Simulation summary

According to LAK on r2SCAN geometries, an O atom (bonded to 2 In and 1 Ga at 1.82 to 2.09 Å) in underdense amorphous InGaZnO4 of density 5.24 g/cm³ (sample 8, generated by quenching, no defect introduced) (remark: such values missed their lab check; a learned potential made the glass) has a NQCC C_Q for ¹⁷O of 5.28 MHz.
At the HSE06 on r2SCAN geometries level, an O atom (bonded to 3 Ga; 2.92 Å from the defect) at an O vacancy (charge 0; the missing O was bonded to 3 Ga; nearest metals Ga at 1.2 Å, Ga at 1.9 Å, Ga at 2.5 Å, Ga at 3.3 Å and Ga at 3.4 Å) in amorphous Ga2O3 (remark: such values missed their lab check; a learned potential made the glass; includes a lasting rearrangement of the glass) shows a NQCC C_Q for ¹⁷O of 5.52 MHz.
According to r²SCAN, an O atom (of a hydroxyl; neighbours Zn at 1.94 Å (which has 4 O), Ga at 2.14 Å (5 O), In at 2.25 Å (4 O); H at 1.001 Å; 1.0 Å from the defect) at interstitial H (charge -1; as a hydroxyl; nearest metals Zn at 2.4 Å, Ga at 2.5 Å, Ga at 2.6 Å, In at 2.8 Å and Ga at 2.8 Å) in amorphous multicomponent oxide with In, Ga and Zn cations in a mole ratio of 2:1:2 (remark: such values missed their lab check; a learned potential made the glass; the structure isn't a minimum in HSE06; it may ionize in a larger cell; metals trap two of the electrons, and in HSE06 such forms are almost never as stable as charge +1; includes a lasting rearrangement of the glass) has a NQCC C_Q for ¹⁷O of -3.75 MHz and an EFG asymmetry parameter η of 0.34.
At the HSE06 on r2SCAN geometries level, an O atom (bonded to 4 In; 3.70 Å from the defect) at an O vacancy (charge 0; the missing O was bonded to 3 In and 1 Zn; nearest metals Zn at 1.9 Å, In at 2.1 Å, In at 2.2 Å, In at 2.7 Å and Zn at 3.3 Å) in a-In-Zn-O (cation ratio In:Zn = 1:1) (remark: such values missed their lab check; a learned potential made the glass; the structure isn't a minimum in HSE06; it may ionize in a larger cell) shows a NQCC C_Q for ¹⁷O of 6.48 MHz.
At the r²SCAN level, an O atom (bonded to 1 In and 2 Ga at 1.83 to 2.15 Å) in amorphous multicomponent oxide with In, Ga and Zn cations in a mole ratio of 2:3:1 (sample 1, generated by quenching, no defect introduced) (remark: such values missed their lab check; a learned potential made the glass) shows a NQCC C_Q for ¹⁷O of 5.38 MHz and an EFG asymmetry parameter η of 0.52.
At the r²SCAN level, an O atom (bonded to 2 In, 1 Ga and 1 Zn; 3.11 Å from the defect) at an O vacancy (charge +2; the missing O was bonded to 3 In and 1 Zn; nearest metals In at 2.1 Å, In at 2.4 Å, Zn at 2.5 Å, In at 2.8 Å and Zn at 3.1 Å) in amorphous multicomponent oxide with In, Ga and Zn cations in a mole ratio of 2:1:1 (remark: such values missed their lab check; a learned potential made the glass; includes a lasting rearrangement of the glass; the sign means little, as η is near 1) shows a NQCC C_Q for ¹⁷O of -2.13 MHz and an EFG asymmetry parameter η of 0.91.
At the LAK on r2SCAN geometries level, an O atom (bonded to 2 In, 1 Ga and 1 Zn; 2.77 Å from the defect) at an O vacancy (charge 0; the missing O was bonded to 3 In and 1 Zn; nearest metals In at 1.9 Å, In at 2.2 Å, Zn at 2.3 Å, In at 2.3 Å and Zn at 3.2 Å) in amorphous In-Ga-Zn oxide (In:Ga:Zn = 4:2:3) (remark: such values missed their lab check; a learned potential made the glass; it may ionize in a larger cell) shows a NQCC C_Q for ¹⁷O of 1.94 MHz.
According to HSE06 on r2SCAN geometries, an O atom (bonded to 4 In; 3.93 Å from the defect) at interstitial H (charge -1; as H on metal; nearest metals In at 1.9 Å, In at 2.1 Å, In at 2.9 Å, In at 3.0 Å and Zn at 3.4 Å) in amorphous multicomponent oxide with In, Ga and Zn cations in a mole ratio of 4:1:1 (remark: such values missed their lab check; a learned potential made the glass; usually not the lowest form at this charge) has a NQCC C_Q for ¹⁷O of -2.89 MHz.
At the LAK on r2SCAN geometries level, an O atom (bonded to 1 In and 2 Ga; 2.61 Å from the defect) at interstitial H (charge -1; as H on metal; nearest metals Ga at 1.5 Å, In at 2.3 Å, Zn at 2.5 Å, Zn at 2.5 Å and Zn at 3.1 Å) in amorphous multicomponent oxide with In, Ga and Zn cations in a mole ratio of 1:1:4 (remark: such values missed their lab check; a learned potential made the glass; usually not the lowest form at this charge; includes a lasting rearrangement of the glass) shows a NQCC C_Q for ¹⁷O of 4.71 MHz.
At the r²SCAN level, an O atom (bonded to 2 In and 2 Ga; 3.65 Å from the defect) at interstitial H (charge +1; as a hydroxyl; nearest metals In at 2.5 Å, In at 2.6 Å, Ga at 2.6 Å, In at 2.6 Å and In at 2.7 Å) in a-In-Ga-O (cation ratio In:Ga = 2:1) (remark: such values missed their lab check; a learned potential made the glass) shows a NQCC C_Q for ¹⁷O of 2.62 MHz and an EFG asymmetry parameter η of 0.68.
According to LAK on r2SCAN geometries, an O atom (bonded to 1 Ga and 3 Zn; 2.91 Å from the defect) at an O vacancy (charge 0; the missing O was bonded to 2 Ga and 1 Zn; nearest metals Ga at 1.6 Å, Ga at 1.6 Å, Zn at 2.9 Å, Zn at 3.4 Å and Zn at 3.4 Å) in a-Ga-Zn-O (cation ratio Ga:Zn = 1:2) (remark: such values missed their lab check; a learned potential made the glass; includes a lasting rearrangement of the glass) has a NQCC C_Q for ¹⁷O of -2.05 MHz.
At the HSE06 on r2SCAN geometries level, an O atom (bonded to 3 In; to 4 In without the defect; 2.24 Å from the defect) at an O vacancy (charge +2; the missing O was bonded to 3 In; nearest metals In at 1.9 Å, In at 2.2 Å, In at 2.6 Å, In at 3.5 Å and In at 3.7 Å) in amorphous multicomponent oxide with In, Ga and Zn cations in a mole ratio of 10:1:1 (remark: such values missed their lab check; a learned potential made the glass; the structure isn't a minimum in HSE06; includes a lasting rearrangement of the glass; the sign means little, as η is near 1) shows a NQCC C_Q for ¹⁷O of -4.50 MHz.
According to r²SCAN, an O atom (bonded to 2 In and 1 Ga; 3.75 Å from the defect) at interstitial H (charge -1; as a hydroxyl; nearest metals In at 2.6 Å, Ga at 2.8 Å, Ga at 2.8 Å, In at 2.9 Å and Ga at 3.0 Å) in a-In-Ga-O (cation ratio In:Ga = 3:1) (remark: such values missed their lab check; a learned potential made the glass; it may ionize in a larger cell; metals trap two of the electrons, and in HSE06 such forms are almost never as stable as charge +1) has a NQCC C_Q for ¹⁷O of 5.14 MHz and an EFG asymmetry parameter η of 0.36.
According to LAK on r2SCAN geometries, an O atom (bonded to 1 In, 1 Ga and 1 Zn; 2.21 Å from the defect) at interstitial H (charge -1; as a hydroxyl; nearest metals Zn at 2.4 Å, Zn at 2.5 Å, Ga at 2.5 Å, Zn at 2.8 Å and In at 3.1 Å) in amorphous multicomponent oxide with In, Ga and Zn cations in a mole ratio of 1:3:2 (remark: such values missed their lab check; a learned potential made the glass; metals trap two of the electrons, and in HSE06 such forms are almost never as stable as charge +1; includes a lasting rearrangement of the glass) has a NQCC C_Q for ¹⁷O of 3.92 MHz.
At the HSE06 on r2SCAN geometries level, an O atom (bonded to 1 In, 1 Ga and 2 Zn; to 1 Ga and 2 Zn without the defect; 2.37 Å from the defect) at an O vacancy holding two H (charge 0; as two H on metals; the missing O was bonded to 3 In and 1 Ga; nearest metals Ga at 1.9 Å, In at 2.3 Å, In at 2.3 Å, In at 2.4 Å and In at 3.5 Å) in amorphous multicomponent oxide with In, Ga and Zn cations in a mole ratio of 5:1:3 (remark: such values missed their lab check; a learned potential made the glass) shows a NQCC C_Q for ¹⁷O of -3.17 MHz.
According to r²SCAN, an O atom (bonded to 3 Ga; 2.86 Å from the defect) at an O vacancy (charge +2; the missing O was bonded to 1 In and 2 Ga; nearest metals In at 2.2 Å, Ga at 3.0 Å, Ga at 3.0 Å, Zn at 3.1 Å and Ga at 3.4 Å) in amorphous In-Ga-Zn oxide (In:Ga:Zn = 1:1:2) (remark: such values missed their lab check; a learned potential made the glass) has a NQCC C_Q for ¹⁷O of 5.50 MHz and an EFG asymmetry parameter η of 0.19.
According to LAK on r2SCAN geometries, an O atom (bonded to 3 In at 2.01 to 2.09 Å) in amorphous In2O3 (sample 3, generated by quenching, no defect introduced) (remark: such values missed their lab check; a learned potential made the glass) has a NQCC C_Q for ¹⁷O of 4.46 MHz.
According to r²SCAN, an O atom (bonded to 3 In; to 4 In without the defect; 3.48 Å from the defect) at interstitial H (charge +1; as a hydroxyl; nearest metals Zn at 2.4 Å, Zn at 2.4 Å, In at 2.7 Å, In at 2.8 Å and In at 2.8 Å) in amorphous multicomponent oxide with In, Ga and Zn cations in a mole ratio of 2:1:3 (remark: such values missed their lab check; a learned potential made the glass) has a NQCC C_Q for ¹⁷O of 4.06 MHz and an EFG asymmetry parameter η of 0.47.
According to r²SCAN, an O atom (bonded to 4 Zn at 1.91 to 2.02 Å) in a-In-Zn-O (cation ratio In:Zn = 1:5) (sample 2, generated by quenching, no defect introduced) (remark: such values missed their lab check; a learned potential made the glass) has a NQCC C_Q for ¹⁷O of 3.34 MHz and an EFG asymmetry parameter η of 0.53.
At the r²SCAN level, an O atom (bonded to 1 In, 1 Ga and 2 Zn; 3.30 Å from the defect) at an O vacancy holding one H (charge -1; as H on metal; the missing O was bonded to 1 Ga and 3 Zn; nearest metals Ga at 1.7 Å, Zn at 2.0 Å, Zn at 2.7 Å, Zn at 3.1 Å and Zn at 3.2 Å) in amorphous multicomponent oxide with In, Ga and Zn cations in a mole ratio of 1:3:6 (remark: such values missed their lab check; a learned potential made the glass; it may ionize in a larger cell; metals trap two of the electrons, and in HSE06 such forms are almost never as stable as charge +1) shows a NQCC C_Q for ¹⁷O of -3.08 MHz and an EFG asymmetry parameter η of 0.42.
According to LAK on r2SCAN geometries, an O atom (neighbours Ga at 1.82 Å (which has 3 O), Zn at 1.93 Å (4 O), In at 2.08 Å (5 O); 2.62 Å from the defect) at an O vacancy holding one H (charge +1; as H on metal; the missing O was bonded to 1 In and 2 Ga; nearest metals Ga at 1.8 Å, In at 1.9 Å, Ga at 2.2 Å, Ga at 3.6 Å and Ga at 3.7 Å) in amorphous multicomponent oxide with In, Ga and Zn cations in a mole ratio of 1:2:1 (remark: such values missed their lab check; a learned potential made the glass; includes a lasting rearrangement of the glass) has a NQCC C_Q for ¹⁷O of 5.64 MHz and an EFG asymmetry parameter η of 0.79.
According to LAK on r2SCAN geometries, an O atom (bonded to 2 In and 2 Zn; to 2 In and 1 Zn without the defect; 3.79 Å from the defect) at an O vacancy holding one H (charge -1; as H on metal; the missing O was bonded to 4 Zn; nearest metals Zn at 1.3 Å, Zn at 1.7 Å, Zn at 1.7 Å, Zn at 2.8 Å and In at 3.3 Å) in a-In-Zn-O (cation ratio In:Zn = 1:3) (remark: such values missed their lab check; a learned potential made the glass; it may ionize in a larger cell; metals trap two of the electrons, and in HSE06 such forms are almost never as stable as charge +1; includes a lasting rearrangement of the glass) has a NQCC C_Q for ¹⁷O of 3.37 MHz.
According to LAK on r2SCAN geometries, an O atom (bonded to 3 In and 1 Zn at 2.04 to 2.20 Å) in amorphous multicomponent oxide with In, Ga and Zn cations in a mole ratio of 3:1:1 (sample 1, generated by quenching, no defect introduced) (remark: such values missed their lab check; a learned potential made the glass) has a NQCC C_Q for ¹⁷O of 1.52 MHz.
According to HSE06 on r2SCAN geometries, an O atom (bonded to 3 In and 1 Ga; to 2 In and 1 Ga without the defect; 2.52 Å from the defect) at interstitial H (charge -1; as H on metal; nearest metals In at 1.9 Å, In at 2.0 Å, Zn at 2.5 Å, Ga at 2.7 Å and Zn at 3.1 Å) in amorphous multicomponent oxide with In, Ga and Zn cations in a mole ratio of 2:2:1 (remark: such values missed their lab check; a learned potential made the glass; usually not the lowest form at this charge; includes a lasting rearrangement of the glass) has a NQCC C_Q for ¹⁷O of 3.89 MHz.
According to HSE06 on r2SCAN geometries, an O atom (bonded to 3 In at 2.02 to 2.16 Å) in amorphous In-Ga oxide (In:Ga = 1:1) (defect-free, quenched sample 1) (remark: such values missed their lab check; a learned potential made the glass) has a NQCC C_Q for ¹⁷O of 6.49 MHz.